With r²SCAN+rVV10, we obtain for the (310) surface of Ti5N2 in C2/c a work function φ of 3.8 eV.
Calculations on rhombohedral Zr6F in R-3 (spin-unpolarized) with r2SCAN yield a density of 6.44 g/cm^3, a cohesion energy of 5.61 eV per atom and a DOS at E_F of 1.086 per eV per atom.
With HSE06, we obtain for HgZnSiS4 in I-4 a computed minimum direct band gap of 3.14 eV and a computed E_gap with SO coupling of 2.86 eV.
With r2SCAN, we obtain for Ca3NiMnO6 in R-3c an enthalpy of formation of -2.6 eV per atom.